* CH3C(CH2)(CH3)N* on Si-terminated Mo5Si3(110): rev-vdW-DF2 q_Bader(ads) -1.72 e, adsorbate-induced work function change, one adsorbate per 1.01 nm² -0.57 eV, highest harmonic wavenumber of the adsorbate 3009 cm⁻¹
* Ge(OMe)4 adsorbed on α-cristobalite SiO2(101) with 4.9 single silanols per nm², non-dissociative adsorption, θ = 0.61 nm⁻²: r2SCAN+rVV10 total Bader charge summed over the adsorbate atoms, net of nuclear charge 0.07 e, adsorbate-induced shift of the vacuum level -0.79 eV
* HexSH adsorbed on Ru(0001), with a quarter layer of O in hcp hollows (2×2), non-dissociative adsorption, θ = 0.99 nm⁻²: r2SCAN+rVV10 total Bader charge summed over the adsorbate atoms, net of nuclear charge 0.17 e, adsorbate-induced work function change -1.29 eV
* PhEt adsorbed on Mo(110) precovered with 8.0 O per nm², 1.12 nm² cell, PhEt: ethylbenzene: rev-vdW-DF2 (remark: the layer rearranges into a higher form than its reference, and a lower one may exist) q_Bader(ads) -0.60 e, change in work function due to adsorption -0.75 eV, highest harmonic wavenumber of the adsorbate 3079 cm⁻¹